Calculated properties

crystal; symmetry; case; method; remark; result
SiCl2CH2CHCH2(a) → SiClCH2CHCH2(a) + Cl(a) on the Si-terminated (111) face of NiSi2; -; -; r²SCAN+rVV10//rev-vdW-DF2; the same calculation in rev-vdW-DF2 missed its lab check; ETS − EIS, with the adsorbed reactant as initial state 0.71 eV
monoclinic (P21/c) HfO2 with Cd on 9.38% of the cation sites and compensating vacancies on 4.69% of the O sites; -; stress-free, one quasi-random Hf29Cd3O61 cell; r²SCAN+rVV10; not checked against measurements; "shortest pseudocubic lattice parameter 5.118 Å; length of the middle pseudocubic axis 5.171 Å; length of the longest pseudocubic cell edge 5.291 Å"
amorphous InGaZnO_x (In/Ga/Zn molar ratio 3/1/2); -; "O atom (bonded to 1 Ga and 2 Zn; to 1 In, 1 Ga and 2 Zn without the defect; 3.15 Å from the defect) at an O vacancy (charge +2; the missing O was bonded to 1 In, 1 Ga and 2 Zn; nearest metals Zn at 2.6 Å, Zn at 2.9 Å, Ga at 3.1 Å, In at 3.1 Å and In at 3.4 Å)"; HSE06 on r²SCAN geometries; "such values missed their lab check; a learned potential made the glass; includes a lasting rearrangement of the glass"; ¹⁷O QCC (C_Q) 4.65 MHz
substitutional F at the O site in a-InGaZnO with In:Ga:Zn = 4:1:1; -; O site initially coordinated by four In (2.13, 2.18, 2.26, 2.32 Å), Fermi level at the CBM, chemical potentials from ½F2 and ½O2; HSE06 (relaxed in HSE06); "a learned potential made the glass; not checked against measurements; one site in one model; may include the glass's own relaxation"; defect formation energy, q = +1 -1.05 eV
4H-silicon carbide; -; gallium dopant on a silicon site, h configuration on the Si sublattice, M(q = 0) = 1 μ_B, M(q = -1) = 0 μ_B; HISS; such values missed their lab check; full width at half maximum of the emission band at 0 K for electron capture at charge 0 0.46 eV
gaseous Fe(iPr-amd)⁻; -; anion of: (N,N'-diisopropylacetamidinato)iron; ωB97M-V//ωB97X-D3(BJ); -; spin degeneracy of the electronic ground state 5
ruthenium (0001) bearing a complete H adlayer in the fcc positions; -; "O atom (in C4H9O; bonded to C, and to 3 Ru of the surface) of reacted butanal (turned into C4H9O (with H from the slab, on Ru)), surface coverage 0.99 nm⁻²"; PBEsol ΔSCF on r²SCAN+rVV10 geometries; "not checked against measurements; other products may be lower"; core-level O 1s binding-energy shift (relative to O bonded to C in gaseous butanal, after adding the adsorbate-free surface's work function) -1.76 eV
the gas-phase dissociative ionization e⁻ + C2F5COF → CF3CF2CO⁺ + F + 2 e⁻; -; parent molecule: pentafluoropropionyl fluoride; ωB97M-V//ωB97X-D3(BJ); -; thermochemical threshold at 0 K 13.57 eV
a-InGaZnO4 obtained at a quenching rate of 270 K ps⁻¹; -; "Zn atom (bonded to 3 O; 2.93 Å from the defect) at an O vacancy holding two H (charge +2; as one H on metal and a hydroxyl; the missing O was bonded to 2 In and 1 Ga; nearest metals Ga at 1.8 Å, In at 2.4 Å, Zn at 2.9 Å, In at 3.0 Å and In at 3.7 Å)"; r2SCAN; "such values missed their lab check; a learned potential made the glass"; "QCC C_Q for Zn-67 52.1 MHz; asymmetry ηQ of the quadrupole coupling tensor 0.44"
near-interface regular Si-Si bond in SiO2 on Si(001); -; 0.2 Å into the amorphous SiO2 from interface 2, total charge 0, reaction: Si-Si + HCl → Si-Cl + H-Si; HISS + transition-state theory with a kT/h prefactor; "one path at one site in one model; an end point may not be fully relaxed; more than one step, with one saddle converged; the path dips below its end; not checked against measurements"; "log10(k_rev/s⁻¹) with zero-point energy correction at 125 °C 1.3; log10(k_rev/s⁻¹) with zero-point energy correction at 400 °C 6.3"
iPr-amd adsorbed on Al/Ni-terminated NiAl(110); -; iPr-amd: N,N'-diisopropylacetamidinate; rev-vdW-DF2; -; "q_Bader(ads) -0.93 e; adsorbate-induced work function change, one adsorbate per 1.64 nm² -0.88 eV; highest harmonic vibrational frequency of the adsorbate 3114 1/cm"
gaseous BH2(NHMe); -; name: (methylamino)borane; binary-encounter-Bethe (BEB) theory on Hartree-Fock orbitals with an ωB97M-V threshold; not checked against measurements; "maximum total electron-impact ionization cross section 7.56 Å²; incident electron energy at maximum ionization cross section 76 eV"
wurtzite ZnO; P63mc; Sc on Zn's site, charge +1, no free-carrier scattering, 1e20 defects/cm³; r²SCAN + T-matrix and Boltzmann transport; "this method missed its lab check on dopants that give free carriers; the longest shear waves are probably too slow"; "mean inverse phonon lifetime at 0.5 THz from the defect mass difference alone 0.0012 ns⁻¹; mean inverse phonon lifetime at 1 THz from the defect mass difference alone 0.018 ns⁻¹"
clean Mo(110); -; "surface Mo atom (bonded to H and 10 Mo, and to 2 C of the adsorbate; level with the adsorbate-free surface's top heavy atom) beside the adsorbed product of the step Cu(acac)2 → Cu(acac)* + acac*, surface coverage 0.89 nm⁻²"; RPBE ΔSCF on r²SCAN+rVV10 geometries; "its lab check passed, but had no case like this; the product may have lower forms"; "BE(Mo 3d5/2) relative to the Fermi edge with single-line experimental calibration 227.71 eV; Mo 3d5/2 CLS relative to the substrate component -0.18 eV"
gas-phase dissociation AlCl2(OMe)⁺ → AlCl2⁺ + OCH3; -; -; ωB97M-V//ωB97X-D3(BJ); not checked against measurements; dissociation energy at 0 K 2.30 eV
gas-phase dissociative ionization e⁻ + Si(nPr)Cl3 → SiCl3⁺ + nPr + 2 e⁻; -; -; CCSD(T)//ωB97X-D3(BJ); not checked against measurements; thermochemical threshold at 0 K 11.77 eV
second intermediate in the aqueous cleavage of the Si-O bond of Si(NHSiH3)2(OH)-OSiH3 (a cluster model of silicon oxynitride) by H3PO4; -; "3 further explicit waters, etchant at 1 mol/L, associative path; at this point: adduct"; ωB97M-V/SMD//B3LYP-D4; -; "Si–O(leaving group) Wiberg bond index 0.69; IAO charge on the central Si atom 1.83 e; IAO atomic charge on the departing O atom -1.01 e"
amorphous In-Ga-Zn oxide (In:Ga:Zn = 1:1:4); -; "O atom (bonded to 3 Zn; to 4 Zn without the defect; 1.81 Å from the defect) at interstitial H (charge -1; as a hydroxyl; nearest metals Zn at 2.2 Å, Zn at 2.7 Å, In at 2.7 Å, Zn at 2.7 Å and Zn at 2.8 Å)"; r2SCAN; "not checked against measurements; a learned potential made the glass; it may ionize in a larger cell; metals trap two of the electrons, and in HSE06 such forms are almost never as stable as charge +1; without the cell's charged background, about 0.2 eV higher per unit of positive charge; with the core hole its sign may differ"; "initial-state O 1s core-level binding energy shift relative to the O average in the defect-free film -0.52 eV; change in the atom's initial-state O 1s binding energy on introducing the defect -0.81 eV"
BaTiO3 (barium titanate); P4mm; tetragonal perovskite structure, in tension along [100], other stresses relaxed; r2SCAN; in r2SCAN the structure is unstable, or nearly so, even before it's strained; "transverse strain perpendicular to the loading direction and to [010] at 30% tensile strain -5.8 %; transverse strain perpendicular to the loading direction and to [010] at 32.5% tensile strain -5.9 %"
gas-phase reaction S(OMe)2 → S(OMe) + OMe; -; -; CCSD(T)//PBE0-D3(BJ); not checked against measurements; bond dissociation enthalpy (BDE) at 298 K 268.0 kJ mol⁻¹
gas-phase dissociation ZnMe(NEt2) → Zn(NEt2) + CH3; -; -; ωB97M-V//ωB97X-D3(BJ); not checked against measurements; bond dissociation energy D_0 3.31 eV
gas-phase reaction WCl5(OiPr) → WCl4(OiPr) + Cl; -; -; PBE0-D3(BJ); -; "d_reactant(W-Cl), leaving ligand 2.327 Å; total Wiberg-Mayer bond order to the leaving ligand 0.82; relaxed force constant of the dissociating bond 188 N/m; Bader fragment charge of the leaving ligand before dissociation -0.50 e; non-ZPE-corrected dissociation energy to fragments in their unrelaxed geometries 324 kJ mol⁻¹"
amorphous In-Ga-Zn oxide (In:Ga:Zn = 1:3:2); -; "O atom (bonded to 1 In, 2 Ga and 1 Zn; 2.95 Å from the defect) at an O vacancy holding two H (charge +2; as one H on metal and a hydroxyl; the missing O was bonded to 2 In and 1 Ga; nearest metals Ga at 1.9 Å, In at 2.1 Å, In at 2.2 Å, Ga at 3.2 Å and Ga at 3.2 Å)"; HSE06 on r²SCAN geometries; "such values missed their lab check; a learned potential made the glass"; ¹⁷O QCC (C_Q) -1.57 MHz
GaP (gallium phosphide); F-43m; (111) intrinsic stacking fault, short supercell; PBEsol on r²SCAN geometries; the same calculation in r2SCAN missed its lab check on alloys; fault energy per unit area 38.6 mJ/m²
Ruddlesden-Popper Sr3Zr2O7; -; (001) film at +2% biaxial strain, space group Cmc21, the ideal Ruddlesden-Popper cell's axes a ≤ b, single domain at 0 K and fixed strain; PBEsol; "not checked against measurements; the cell is polar, so this may be a frozen ferroelectric's response"; "out-of-plane εr between E = −1 and +1 MV/cm 17.9; out-of-plane induced polarization at 1 MV/cm 1.50 μC/cm2; volumetric energy storage density (ESD) at 1 MV/cm applied across the film thickness 0.75 J/cm³"
aqueous-phase [HfCl(OH)4(H2O)]−; -; S = 0 state in an octahedral environment; ωB97M-V/SMD//B3LYP-D4 with 12 explicit outer waters; -; total intrinsic atomic orbital (IAO) charge on the outer waters -0.28 e
H3O⁺-assisted hydrolysis of Si(OH)3–OSiF3 (a cluster mimicking SiO2) at the Si–O bond in water; -; 3 additional explicit water molecules, 1 M etchant, associative mechanism; ωB97M-V/SMD//B3LYP-D4; "this method missed its lab check; probably too high, as the hydronium must stay beside the bond"; "E_elec(RC) rel. to isolated reactants -41.2 kJ mol⁻¹; TS1 electronic energy relative to the free reactants (Si-O bond forms) -14.0 kJ mol⁻¹; electronic energy of the intermediate adduct with respect to the isolated reactants -20.5 kJ mol⁻¹; electronic energy of TS2 (Si-O bond cleavage and H transfer) relative to the separated reactants 24.4 kJ mol⁻¹; electronic energy change from the isolated reactants to the product complex -21.7 kJ mol⁻¹"
O on N's site in a stack of amorphous SiO2 between TiN(001) electrodes with 1.7 more O per nm²; -; 4.2 Å inside the electrode from interface 2, at a site bonded to 6 Ti, 8.6×10¹³ per cm²; HSE06; "one site in one model; not checked against measurements"; formation energy with EF at the electrode Fermi level, relative to O2 and N2 molecules -1.40 eV
K interstitial in a-ZrO2; -; total charge +1, sample mean over the set of cells; r²SCAN+rVV10 on r²SCAN geometries; "not checked against measurements; a learned potential made the glass; a lower path may be missing"; overall barrier to travel 10 Å from the most stable position 3.81 eV
otherwise hydrogen-covered germanium (001)-(2×1) surface; -; "reaction Ge2H6(g) → GeH3* + GeH3* (dissociative adsorption; GeH3 goes to the Ge atom and GeH3 to the Si atom) at the two atoms of one dimer (bare Ge and bare Si), surface supercell of 2.56 nm²"; rev-vdW-DF2//r²SCAN+rVV10; not checked against measurements; "pre-reaction adsorption energy, negative when bound -0.55 eV; reaction energy relative to the separated reactants, product at the best site found -2.01 eV"
β-Si3N4(0001) with 6.0 F and 6.0 NH per nm²; -; recoil ejection of H from the surface, kick along the outward normal to the H atom, which has 1 H-N bond to the surface and lies 0.45 Å below the highest atom, 1.50 nm² cell at 0 K, one trajectory after a recoil of 5.455 eV; r²SCAN molecular dynamics; -; "attractive force drawing H back to the surface after 1.8 fs 5.39 eV/Å; attractive force drawing H back to the surface after 4.46 fs 2.83 eV/Å; attractive force drawing H back to the surface after 10.15 fs 0.33 eV/Å; attractive force drawing H back to the surface after 16.85 fs -0.01 eV/Å; attractive force drawing H back to the surface after 24.91 fs 0.01 eV/Å; attractive force drawing H back to the surface after 33.11 fs 0.01 eV/Å"
bimolecular gas-phase exchange NiCl2 + BH3 → NiHCl + BH2Cl; -; -; ωB97X-D3(BJ); -; "r(Ni–H) for the bond formed in the first product 1.52 Å; BO_Mayer(Ni–H) of the new bond in product 1 0.96; Hirshfeld partial charge on the Ni atom of the first product 0.42 e"